Within BEEF-vdW, As on the Sb site (site 4 of 4) in monoclinic Sb4 Te3 (space group C2/m, monoclinic) (on 1 of 24 sublattice sites) is found to have a substitution energy of 0.39 eV. Pb on the Ag site in cubic Cs2AgBiCl6 (on 1 of 4 sublattice sites) was studied in LDA (remark: doubtful), where its substitution energy equals 0.58 eV.